DFT results

compound  space group  theory  remark  magnetization M [μ_B/atom]
Ti2MoCd  Fm-3m  r2SCAN+rVV10  -  0.00
ScTi3N4  Pm-3m  r²SCAN  -  0.00
LiAs₃O₄Cl₂  P1  r2SCAN+rVV10  -  0.00
NiAs-type aluminum arsenide  P6₃/mmc  r²SCAN  -  0.00
BaMg2CoH8  P-3m1  r2SCAN+rVV10  -  0.00
Sm₂ZnGe₂  P4/mbm  r²SCAN  4f moments left out  0.00
lithium platinate  C2/m  r²SCAN  -  0.00
As2Se3  R-3m  r²SCAN  -  0.00
KIn₂F₇  Cmmm  r²SCAN  -  0.00
ordered Rb₀.₅Na₀.₅IO₃  P2₁/c  r²SCAN  -  0.00
HgInF₄  P-1  r²SCAN  -  0.00
Bi  Fm-3m  r²SCAN  -  0.00
CaMoB₄  Cmmm  r²SCAN  the magnetic order is undecided  0.00
RbIrPbH₆  F-43m  PBEsol  -  0.00
Pd₄AuTl₂Se₂  P4/mmm  r2SCAN+rVV10  -  0.00
AsTeI  Pc  r2SCAN+rVV10  -  0.00